Relaxed structures from a DFT study of these cases:
- (1,3-cyclohexadiene)(p-cymene)ruthenium adsorbed on wurtzite CoO(0001) with 5.7 bridging OH per nm² (a model of cobalt's native oxide)
- the reaction O-H* + Ru(cymene)(chd) → O-Ru(cymene)(chd·H)* (Ru(cymene)(chd) = (1,3-cyclohexadiene)(p-cymene)ruthenium) on wurtzite CoO(0001) with 5.7 bridging OH per nm² (a model of cobalt's native oxide)
- the reaction Ru(cymene)(chd) → C16H21Ru* + H* (by C-H scission, and then H2O leaves to the gas, taking the surface's OH with it; Ru(cymene)(chd) = (1,3-cyclohexadiene)(p-cymene)ruthenium) on wurtzite CoO(0001) with 5.7 bridging OH per nm² (a model of cobalt's native oxide)
- the reaction O-H* + Ru(cymene)(chd) → O-Ru(chd)(cymene·H)* (Ru(cymene)(chd) = (1,3-cyclohexadiene)(p-cymene)ruthenium) on wurtzite CoO(0001) with 5.7 bridging OH per nm² (a model of cobalt's native oxide)
- the reaction Ru(cymene)(chd) → Ru(cymene)* + chd (Ru(cymene)(chd) = (1,3-cyclohexadiene)(p-cymene)ruthenium) on wurtzite CoO(0001) with 5.7 bridging OH per nm² (a model of cobalt's native oxide)

They can include metastable forms and reference structures, such as a clean host or a free molecule. Learned potentials proposed many of the starting structures, and made any amorphous part.

A slab (C16Co48H38O56Ru), relaxed in r2SCAN+rVV10 with the first 40 atoms held:
159
Lattice="12.7368 0 0 -6.3684 11.0304 0 0 0 32.5" pbc="T T F"
H 1.754 0.906 6.001
H 8.122 0.905 6.001
H 0.161 3.662 6
H 6.529 3.664 6.001
H -1.429 6.42 6.001
H 4.937 6.42 6.001
H -3.023 9.176 6.001
H 3.343 9.177 6.001
O 1.616 0.841 6.953
O 7.983 0.842 6.953
O 4.662 0.851 7.036
O 11.029 0.853 7.035
O 0.023 3.599 6.952
O 3.07 3.609 7.035
O 6.391 3.6 6.953
O 9.437 3.61 7.036
O -1.568 6.356 6.953
O 1.477 6.366 7.036
O 4.799 6.357 6.953
O 7.845 6.368 7.035
O -3.161 9.113 6.953
O -0.115 9.124 7.035
O 3.206 9.114 6.953
O 6.253 9.125 7.036
Co -0.131 1.685 7.573
Co 6.237 1.686 7.574
Co -1.722 4.443 7.574
Co 4.645 4.444 7.574
Co -3.314 7.199 7.574
Co 3.053 7.201 7.574
Co -4.906 9.958 7.574
Co 1.461 9.959 7.574
Co 3.227 1.888 7.74
Co 9.595 1.89 7.74
Co 1.635 4.645 7.739
Co 8.002 4.647 7.74
Co 0.044 7.403 7.741
Co 6.411 7.405 7.739
Co -1.549 10.16 7.74
Co 4.818 10.162 7.739
O 6.328 1.804 9.521
O -0.083 1.906 9.508
O 4.761 4.524 9.52
O -1.66 4.677 9.502
O 3.18 7.284 9.52
O -3.275 7.418 9.517
O 1.565 10.08 9.521
O -4.868 10.16 9.514
O 3.227 1.771 9.696
O 9.517 1.899 9.697
O 1.642 4.559 9.692
O 7.969 4.689 9.693
O 0.061 7.318 9.705
O 6.331 7.409 9.708
O -1.534 10.069 9.704
O 4.767 10.181 9.698
Co 1.503 0.975 10.143
Co -0.076 3.752 10.137
Co -1.668 6.517 10.144
Co 3.164 9.142 10.112
Co -3.261 9.263 10.14
Co 7.914 0.89 10.175
Co 6.379 3.647 10.152
Co 4.759 6.354 10.191
Co 4.822 0.878 10.396
Co 11.123 1.008 10.358
Co 3.22 3.617 10.359
Co 9.555 3.761 10.357
Co 1.647 6.392 10.388
Co 7.934 6.527 10.399
Co 0.053 9.154 10.393
Co 6.347 9.257 10.386
O -0.154 3.857 12.05
O 3.227 8.957 12.016
O 7.933 0.743 12.099
O 1.396 1.068 12.059
O 6.58 3.51 12.053
O 4.851 6.1 12.108
O -1.763 6.613 12.062
O -3.342 9.387 12.056
O 11.09 1.073 12.35
O 3.25 3.507 12.334
O 9.571 3.78 12.327
O 4.875 0.786 12.393
O 1.704 6.293 12.382
O 7.89 6.635 12.398
O 0.122 9.058 12.395
O 6.312 9.308 12.382
Co 9.372 1.901 12.837
Co -0.058 2.082 12.844
Co 4.99 4.326 12.811
Co 7.901 4.722 12.828
Co -1.626 4.827 12.848
Co 3.367 7.2 12.822
Co 1.769 9.998 12.838
Co 4.618 10.189 12.791
Co 3.144 1.615 12.859
Co 1.578 4.391 12.872
Co -0.015 7.156 12.869
Co 6.161 7.393 12.9
Co -3.23 7.61 12.851
Co -1.602 9.918 12.875
Co -4.834 10.329 12.861
Co 6.488 1.746 12.979
O 3.212 10.337 14.15
O 4.691 7.557 14.237
O 2.511 0.344 14.261
O 0.92 3.107 14.251
O -0.658 5.879 14.253
O -2.248 8.634 14.255
O 8.013 2.232 14.357
O 5.47 3.169 14.386
H 4.527 8.371 14.728
H 1.494 2.59 14.827
H -0.074 5.379 14.834
H -1.666 8.114 14.822
H -3.267 10.869 14.831
H 3.199 10.852 14.963
H 8.148 1.634 15.104
H 4.788 3.051 15.055
H 7.228 6.947 15.097
Ru 7.252 4.104 15.168
H -3.207 5.831 15.205
H 5.759 0.288 15.323
H 5.688 10.017 15.5
C 8.7 5.484 15.816
C 7.414 6.116 15.773
H 0.465 8.446 16.197
H 5.36 5.862 16.309
C -0.533 10.986 16.368
C 6.365 5.486 16.495
C 1.212 9.165 16.521
H -1.273 10.196 16.509
H 9.65 3.708 16.558
C 8.747 4.315 16.626
H 2.769 7.694 16.604
H 6.943 9.533 16.645
C 5.947 9.975 16.563
C 0.854 10.504 16.677
C 2.513 8.738 16.76
H 6.009 11.004 16.924
H 5.563 0.811 16.991
H 4.984 8.12 17.012
C 8.212 0.363 17.107
C 3.51 9.627 17.159
H 7.954 1.407 17.27
C 3.147 10.965 17.343
C 4.933 9.155 17.368
H 10.257 0.657 17.669
C 6.614 4.876 17.86
H 5.894 4.064 18.018
C 8.056 4.336 17.981
H 8.051 3.334 18.418
H 6.409 5.612 18.65
H 8.642 4.959 18.669
C 5.305 9.156 18.854
H 6.316 8.77 18.994
H 5.27 10.171 19.259
H 4.616 8.54 19.433

A slab (C16Co48H38O56Ru), relaxed in r2SCAN+rVV10 with the first 40 atoms held:
159
Lattice="12.7368 0 0 -6.3684 11.0304 0 0 0 32.5" pbc="T T F"
H 1.754 0.906 6
H 8.122 0.905 6.001
H 0.161 3.662 6
H 6.529 3.664 6.001
H -1.429 6.42 6.001
H 4.937 6.42 6
H -3.023 9.176 6.001
H 3.343 9.178 6.001
O 1.616 0.842 6.953
O 7.983 0.842 6.953
O 4.662 0.851 7.036
O 11.029 0.853 7.035
O 0.023 3.598 6.952
O 3.07 3.609 7.035
O 6.391 3.6 6.953
O 9.437 3.61 7.036
O -1.568 6.356 6.953
O 1.477 6.366 7.036
O 4.799 6.357 6.953
O 7.845 6.368 7.035
O -3.161 9.113 6.953
O -0.115 9.124 7.035
O 3.206 9.114 6.953
O 6.253 9.126 7.036
Co -0.131 1.685 7.573
Co 6.238 1.686 7.574
Co -1.722 4.443 7.574
Co 4.645 4.444 7.574
Co -3.314 7.199 7.574
Co 3.053 7.201 7.574
Co -4.906 9.958 7.574
Co 1.46 9.959 7.574
Co 3.228 1.888 7.74
Co 9.595 1.89 7.74
Co 1.635 4.645 7.739
Co 8.002 4.647 7.74
Co 0.044 7.403 7.741
Co 6.411 7.405 7.739
Co -1.55 10.16 7.74
Co 4.818 10.162 7.739
O 6.321 1.809 9.519
O -0.061 1.915 9.499
O 4.76 4.531 9.518
O -1.679 4.657 9.509
O 3.173 7.295 9.526
O -3.272 7.415 9.515
O 1.564 10.074 9.524
O -4.87 10.156 9.516
O 3.233 1.773 9.695
O 9.521 1.899 9.688
O 1.643 4.567 9.691
O 7.981 4.67 9.7
O 0.052 7.314 9.707
O 6.336 7.406 9.708
O -1.535 10.069 9.706
O 4.764 10.167 9.698
Co 1.512 0.973 10.142
Co -0.077 3.757 10.132
Co -1.674 6.497 10.14
Co 3.159 9.143 10.136
Co -3.261 9.26 10.14
Co 7.919 0.899 10.153
Co 6.377 3.651 10.155
Co 4.755 6.361 10.182
Co 11.136 1.012 10.325
Co 4.823 0.878 10.4
Co 3.219 3.62 10.355
Co 9.552 3.736 10.407
Co 1.641 6.395 10.392
Co 7.939 6.512 10.388
Co 0.049 9.15 10.393
Co 6.349 9.253 10.39
O -0.15 3.87 12.044
O 7.924 0.77 12.063
O 1.414 1.069 12.056
O 6.536 3.529 12.063
O 4.829 6.128 12.101
O -1.772 6.584 12.058
O 3.221 8.991 12.066
O -3.35 9.38 12.056
O 11.136 1.082 12.286
O 3.235 3.515 12.326
O 4.87 0.781 12.4
O 9.561 3.706 12.378
O 1.706 6.309 12.391
O 7.893 6.606 12.385
O 0.107 9.044 12.402
O 6.311 9.304 12.394
Co -0.044 2.089 12.824
Co 4.957 4.357 12.823
Co 7.903 4.691 12.844
Co 3.364 7.218 12.845
Co -3.237 7.593 12.834
Co 1.731 10.031 12.776
Co 4.624 10.213 12.753
Co 3.148 1.626 12.872
Co 6.479 1.759 12.937
Co 1.573 4.404 12.875
Co -1.648 4.794 12.851
Co -0.033 7.139 12.868
Co 6.178 7.38 12.886
Co -1.616 9.912 12.88
Co -4.833 10.334 12.863
Co 9.402 1.812 12.992
O 3.15 10.872 14.005
O 0.916 3.112 14.247
O 4.723 7.556 14.241
O -2.258 8.601 14.249
O 2.5 0.354 14.268
O -0.678 5.864 14.253
O 7.872 2.264 14.364
O 5.371 3.293 14.456
H 1.49 2.589 14.818
H -0.094 5.364 14.835
H -1.686 8.054 14.8
H 4.657 8.342 14.791
H -3.282 10.895 14.855
H 3.166 10.74 14.96
H 8.012 1.637 15.087
H 4.676 3.306 15.122
H 7.303 6.986 15.098
Ru 7.199 4.146 15.188
H -3.183 5.773 15.181
H 5.637 10.133 15.388
H 5.681 0.81 15.624
C 8.718 5.465 15.805
C 7.46 6.152 15.778
H 0.452 8.526 15.872
H -1.266 10.188 15.905
H 2.772 7.814 16.274
C 1.165 9.238 16.28
C -0.658 10.994 16.321
H 5.408 5.989 16.353
H 9.6 3.649 16.538
C 6.4 5.573 16.525
C 2.477 8.833 16.512
C 5.865 10.117 16.46
C 8.726 4.297 16.618
H 6.876 9.719 16.576
C 0.752 10.539 16.563
H 12.24 0.126 16.8
H 4.941 8.238 16.909
C 3.431 9.716 17.023
C 8.071 0.391 17.087
H 5.244 0.301 17.25
H 7.775 1.41 17.324
C 4.861 9.275 17.255
C 3.015 11.021 17.309
H 10.093 0.708 17.708
C 6.649 4.967 17.892
C 8.064 4.354 17.986
H 5.892 4.197 18.077
H 8.013 3.352 18.422
H 8.694 4.944 18.664
H 6.503 5.722 18.676
C 5.212 9.289 18.744
H 6.226 8.913 18.898
H 5.165 10.304 19.146
H 4.523 8.667 19.318

A slab (C16Co48H36O55Ru), relaxed in r2SCAN+rVV10 with the first 40 atoms held:
156
Lattice="12.7368 0 0 -6.3684 11.0304 0 0 0 32.5" pbc="T T F"
H 1.754 0.906 6.001
H 8.122 0.905 6.001
H 0.161 3.662 6
H 6.529 3.664 6.001
H -1.429 6.42 6.001
H 4.937 6.42 6.001
H -3.023 9.176 6.001
H 3.343 9.178 6.001
O 1.616 0.842 6.953
O 7.983 0.842 6.953
O 4.662 0.851 7.036
O 11.029 0.853 7.035
O 0.023 3.598 6.952
O 3.07 3.609 7.035
O 6.391 3.6 6.953
O 9.437 3.61 7.036
O -1.568 6.356 6.953
O 1.477 6.366 7.036
O 4.799 6.357 6.953
O 7.845 6.368 7.035
O -3.161 9.113 6.953
O -0.115 9.124 7.035
O 3.206 9.114 6.953
O 6.253 9.126 7.036
Co -0.131 1.685 7.573
Co 6.238 1.686 7.574
Co -1.722 4.443 7.574
Co 4.645 4.444 7.574
Co -3.314 7.199 7.574
Co 3.053 7.201 7.574
Co -4.906 9.958 7.574
Co 1.46 9.959 7.574
Co 3.228 1.888 7.74
Co 9.595 1.89 7.74
Co 1.635 4.645 7.739
Co 8.002 4.647 7.74
Co 0.044 7.403 7.741
Co 6.411 7.405 7.74
Co -1.55 10.16 7.74
Co 4.818 10.162 7.739
O 6.365 1.759 9.526
O -0.076 1.913 9.499
O 4.754 4.522 9.512
O -1.682 4.652 9.514
O 3.151 7.303 9.503
O -3.275 7.395 9.516
O 1.552 10.149 9.546
O -4.862 10.162 9.514
O 3.226 1.784 9.696
O 9.529 1.904 9.711
O 1.644 4.56 9.7
O 7.935 4.664 9.698
O 0.057 7.336 9.705
O 6.353 7.419 9.695
O -1.554 10.036 9.699
O 4.763 10.169 9.684
Co 1.499 0.978 10.14
Co 6.352 3.62 10.135
Co 4.754 6.382 10.106
Co -1.662 6.5 10.137
Co 3.145 9.162 10.09
Co -0.079 3.748 10.151
Co -3.277 9.235 10.152
Co 4.804 0.845 10.337
Co 7.961 0.923 10.303
Co 11.137 0.995 10.354
Co 3.223 3.625 10.378
Co 9.529 3.754 10.395
Co 1.638 6.399 10.39
Co 7.933 6.507 10.394
Co 0.056 9.17 10.401
Co 6.346 9.264 10.382
O 6.461 3.361 12.047
O 4.812 6.162 11.999
O 3.176 8.943 11.98
O 1.4 1.055 12.051
O -0.17 3.827 12.063
O -1.74 6.605 12.05
O -3.369 9.317 12.07
O 8.174 0.92 12.316
O 11.163 0.974 12.302
O 4.776 0.705 12.378
O 3.289 3.508 12.365
O 9.457 3.865 12.368
O 1.687 6.296 12.379
O 7.878 6.568 12.389
O 0.14 9.102 12.406
O 6.299 9.288 12.373
Co 6.429 1.536 12.515
Co 4.941 4.415 12.802
Co 3.352 7.206 12.817
Co 4.573 10.127 12.813
Co -4.847 10.307 12.846
Co 3.079 1.633 12.911
Co -0.053 2.043 12.89
Co 1.567 4.395 12.861
Co 7.75 4.656 12.867
Co -1.638 4.819 12.858
Co -0.015 7.175 12.887
Co 6.151 7.381 12.862
Co -3.239 7.536 12.855
Co -1.635 9.842 12.897
Co 1.804 10.045 12.868
Co 9.669 2.032 13.127
O 0.996 3.098 14.227
O 6.255 4.773 14.194
O -0.647 5.866 14.243
O 4.717 7.46 14.23
O 3.209 10.078 14.231
O 2.486 0.304 14.26
O -2.256 8.558 14.26
H 11.531 0.444 14.786
H -0.08 5.373 14.846
H 6.087 5.529 14.77
H 4.567 8.243 14.775
H -3.283 10.835 14.827
H 7.086 0.33 14.919
H 1.548 2.646 14.874
H -1.676 8.077 14.862
C 10.414 2.279 14.992
H 3.179 10.698 14.987
H 8.276 4.042 15.136
H 9.64 5.188 15.072
H 6.46 9.968 15.266
C 11.297 1.26 15.46
C 9.15 4.41 15.674
H 1.417 9.305 15.764
C 6.879 0.24 15.999
C 10.098 3.292 15.973
H 5.783 0.199 16.093
H 7.029 2.413 16.332
C 6.217 9.802 16.319
H 5.182 9.456 16.39
H 8.791 4.885 16.589
C 1.164 10.008 16.562
C 7.435 1.468 16.69
H 6.873 9.006 16.676
C 11.837 1.159 16.777
Ru 9.59 1.354 16.894
H 1.058 0.394 16.983
C 0.037 0.029 17.168
H 0.467 9.487 17.233
C 10.687 3.263 17.264
C 2.415 10.392 17.348
H 3.111 9.574 17.526
C -1.221 2.202 17.68
H -2.315 4.037 17.977
C 7.817 1.423 18.071
C 8.6 0.286 18.43
C 6.293 10.692 18.648
H -0.847 2.19 18.695
H 7.657 2.245 18.76
H 6.959 9.858 18.877
H 5.27 10.392 18.886
H 0.199 0.486 19.306
H 9.045 0.188 19.414
